crystal	space group	case	method	remark	result
Si (silicon)	Fd-3m	ordered Sn-for-Si substitution (1 per 8 Si sites), cell formula Si7Sn, SG P-43m, charge 0, shear plane (111), shear direction [11-2], other σij = 0	RPBE	not checked against measurements; earlier instabilities weren't tested	theoretical shear strength at the first true-stress peak 6.18 GPa; engineering shear strain γm corresponding to the stress maximum 28 %; Δτ_ideal/τ_ideal(pure host) -20.8 %
W (tungsten)	Im-3m	(112)[-1-11] shear at a constant hydrostatic pressure of 4 GPa, other stress components relaxed, stress and strain relative to the hydrostatic state	r2SCAN	not checked against measurements	theoretical shear strength at the first true-stress peak 19.6 GPa; engineering shear strain γm corresponding to the stress maximum 17.5 %
Ti	P63/mmc	in shear on (0001) along [2-1-10], other stresses relaxed	r2SCAN	this method missed its lab check; in r2SCAN the structure is unstable, or nearly so, even before it's strained; sensitive to the electronic smearing; earlier instabilities weren't tested	theoretical shear strength at the first true-stress peak 6.21 GPa; ideal-strength-to-shear-modulus ratio 0.118
AlN (aluminum nitride)	P6_3mc	ordered In-for-Al substitution (1 per 8 Al sites), B4 parent lattice, cell formula Al7InN8, cell symmetry P3m1, total charge 0, shear plane (10-10), shear direction [-12-10], all other stresses zero	HSE06 on r2SCAN geometries	not checked against measurements; earlier instabilities weren't tested	theoretical shear strength estimated at the r2SCAN peak-stress strain 17.6 GPa
Rh	Fm-3m	in shear on (111) along [1-10], other stresses relaxed	RPBE	the same calculation in r2SCAN missed its lab check	theoretical shear strength at the first true-stress peak 12.7 GPa
Al (aluminum)	Fm-3m	fully relaxed (001)[110] shear deformation	PBEsol	the same calculation in r2SCAN missed its lab check; in r2SCAN an instability sets in before the peak	theoretical shear strength at the first true-stress peak 5.34 GPa
GaN (gallium nitride)	P6_3mc	wurtzite phase, under pure shear stress on the (10-10) plane in the [-12-10] direction	PBEsol	the same calculation in r2SCAN missed its lab check	theoretical shear strength at the first true-stress peak 19.2 GPa
ZrO2 (zirconium dioxide)	P4_2/nmc	tetragonal structure, in shear on (010) along [001], other stresses relaxed	HSE06 on r2SCAN geometries	the same calculation in r2SCAN missed its lab check	theoretical shear strength estimated at the r2SCAN peak-stress strain 0.58 GPa
ZnO (zinc oxide)	P6_3mc	wurtzite phase, under pure shear stress on the (11-22) plane in the [11-2-3] direction	RPBE	the same calculation in r2SCAN missed its lab check	theoretical shear strength at the first true-stress peak 6.33 GPa
WSi2 (tungsten disilicide)	I4/mmm	C11b structure, (110)[1-11] shear, all other stress components relaxed	PBEsol	the same calculation in r2SCAN missed its lab check	theoretical shear strength at the first true-stress peak 28.6 GPa
Au (gold)	Fm-3m	fully relaxed (001)[100] shear deformation	r2SCAN	this method missed its lab check; so low a stress is rough, and there may be a later peak	theoretical shear strength at the first true-stress peak 0.95 GPa; ideal-strength-to-shear-modulus ratio 0.040
NiAl (nickel monoaluminide)	Pm-3m	(110)[001] shear at a constant hydrostatic pressure of 8 GPa, other stress components relaxed, stress and strain relative to the hydrostatic state	RPBE	not checked against measurements; in r2SCAN an instability sets in before the peak	theoretical shear strength at the first true-stress peak 17.7 GPa; engineering shear strain γm corresponding to the stress maximum 24.5 %
Pd (palladium)	Fm-3m	fully relaxed (111)[1-10] shear deformation	PBEsol	the same calculation in r2SCAN missed its lab check	theoretical shear strength at the first true-stress peak 2.84 GPa
Si3N4 (silicon nitride)	P6_3/m	β-Si3N4 prototype, sheared along [-12-10] on (10-10), all other stresses zero	PBEsol	the same calculation in r2SCAN missed its lab check; the crystal gives way abruptly	theoretical shear strength at the first true-stress peak 23.7 GPa
InP (indium phosphide)	F-43m	fully relaxed (111)[-1-12] shear deformation	r2SCAN	this method missed its lab check; in r2SCAN an instability sets in before the peak	theoretical shear strength at the first true-stress peak 9.07 GPa; ideal-strength-to-shear-modulus ratio 0.338
Pt (platinum)	Fm-3m	fully relaxed (110)[001] shear deformation	PBEsol	the same calculation in r2SCAN missed its lab check; sensitive to the electronic smearing; in r2SCAN an instability sets in before the peak	theoretical shear strength at the first true-stress peak 7.99 GPa
SiO2 (silica)	P3_121	α-quartz structure, (11-20)[0001] shear, all other stress components relaxed	r2SCAN	this method missed its lab check; the functionals may not fail in the same way; the indices depend on the axes' setting, which may be turned 180° about c from the usual one	theoretical shear strength at the first true-stress peak 4.26 GPa; ideal-strength-to-shear-modulus ratio 0.085
TiSi2 (titanium disilicide)	Fddd	C54 phase, b < a < c, (001)[110] shear, all other stress components relaxed	PBEsol	the same calculation in r2SCAN missed its lab check	theoretical shear strength at the first true-stress peak 16.3 GPa
BN	F-43m	in shear on (111) along [-1-12], other stresses relaxed	PBEsol	the same calculation in r2SCAN missed its lab check	theoretical shear strength at the first true-stress peak 91.8 GPa
Ge (germanium)	Fd-3m	ordered Sn-for-Ge substitution (1 per 2 Ge sites), cell formula GeSn, SG F-43m, charge 0, shear plane (111), shear direction [11-2], other σij = 0	HSE06 on r2SCAN geometries	not checked against measurements; a rough estimate, from a coarse k-mesh; earlier instabilities weren't tested	theoretical shear strength estimated at the r2SCAN peak-stress strain 4.29 GPa
TaN (tantalum nitride)	Fm-3m	fully relaxed (001)[110] shear deformation	RPBE	the same calculation in r2SCAN missed its lab check; in r2SCAN the structure is unstable, or nearly so, even before it's strained; another distortion may set in much earlier; earlier instabilities weren't tested	theoretical shear strength at the first true-stress peak 23.1 GPa
ZrB2 (zirconium diboride)	P6/mmm	AlB2-type phase, under pure shear stress on (10-11) along [-12-10]	RPBE	the same calculation in r2SCAN missed its lab check	theoretical shear strength at the first true-stress peak 43.5 GPa
Mo (molybdenum)	Im-3m	fully relaxed (110)[1-11] shear deformation	PBEsol	the same calculation in r2SCAN missed its lab check	theoretical shear strength at the first true-stress peak 16.6 GPa
C (carbon)	Fd-3m	fully relaxed (001)[100] shear deformation	HSE06 on r2SCAN geometries	the same calculation in r2SCAN missed its lab check; in r2SCAN an instability sets in before the peak	theoretical shear strength estimated at the r2SCAN peak-stress strain 146.7 GPa